Simulation summary

[r2SCAN+rVV10] rhombohedral LaCsS2 in R-3m: atomic volume = 32 Å^3/atom
[the learned potential PET-OMATPES, at its own relaxed structure and not DFT's] VPtAl in P63/mmc: mean atomic volume of the MLFF-optimized structure = 14.47 Å^3/atom, MLIP formation energy (MLIP-relaxed structures) = -0.723 eV per atom, ML-potential decomposition energy (negative if stable, all structures relaxed with the same potential) = 100 meV/atom
[PBE] Zr4Ti3W5 in Amm2: formation energy = 0.0 eV per atom
[PBE] cubic WTa2 in Fd-3m: net magnetization = 0.0 μB/atom
[r2SCAN+rVV10] tetragonal Cs2GeI4Br2 in I4/mmm: net magnetization = 0.0 μB/atom
[PBEsol+DMFT at 600 K] orthorhombic CrYO3 in Pnma: percentage of magnetic-ion-derived states at the poorer edge of the DMFT gap Eg, reported as 0 if Eg is zero or set by a wide band = 77 %, mean persistent Cr moment (DMFT) = 2.9 Bohr magnetons
[HSE06] monoclinic VFeO4 in Cc: calculated minimum vertical gap between the valence and conduction bands = 3.32 eV, ρ_calc = 4.47 g/cm^3; vs experiment: VFeO4 (P-1): density = 3650 kg/m³, or 3.65 g/cm³; VFeO4 (phase I, P-1): band gap = 2.1 eV
[r2SCAN] Ba2(CO3)(TeO3) in P-1: ρ_calc = 4.96 g/cm^3, decomposition energy ΔEd (compound minus competing phases) = 13 meV/atom, atomization energy per atom = 5.36 eV per atom